Crystal & Space group & System & Theory & Computed largest energy gap near the Fermi level [eV] & Computed E$_{gap}$ (HOMO-LUMO) [eV] \\
\hline
orthorhombic Bi$_2$SiO$_5$ & Cmc2$_1$ & hydrogen incorporated on the oxygen sublattice (1-fold site), 1 in 20 & hybrid DFT (HSE06) & 3.747 & 0.000 \\